{"compound": "hydroxylated cubic bixbyite In2O3(111) (3.4 bridging OH/nm²)", "system": "surface In atom (bonded to 5 O; 1.5 Å below the adsorbate-free surface's top heavy atom) beside the adsorbed product of the step O-H* + GaMe3 → O-GaMe2* + CH4, θ = 0.56 nm⁻²", "method": "r2SCAN+rVV10", "remark": "the product may have lower forms", "minimum In–O bond length [Å]": 2.09, "longest In–O bond length [Å]": 2.27}